Simulation summary

According to rev-vdW-DF2, CHOH* on Rh(211) with C5H5 preadsorbed at 1.7 nm⁻² (in-plane cell area 1.78 nm²) (remark: the search may have missed a lower arrangement of the layer) has a shortest bond from adsorbate C to surface Rh of 2.04 Å, a C-H bond length within the adsorbate of 1.11 Å, a C-O bond length within the adsorbate of 1.36 Å and a O-H bond length within the adsorbate of 1.00 Å.